Calculated properties

- NiSb2F8·6H2O (P21/c): r²SCAN+U+rVV10 electrons per atom (filled shells, Ni 3d) 8.2, band centre from the valence band top (filled shells, Ni 3d) -1.69 eV, electrons per atom (filled shells, Sb 5s) 1.7, band centre from the valence band top (filled shells, Sb 5s) -4.73 eV, electrons per atom (filled shells, Sb 5p) 1.2, band centre from the valence band top (filled shells, Sb 5p) -3.43 eV
- melilite-type Ba₂Ge₂MgO₇: DFT (r2SCAN) electrons per atom (filled shells, O 2p) 5.2, band centre from the valence band top (filled shells, O 2p) -1.42 eV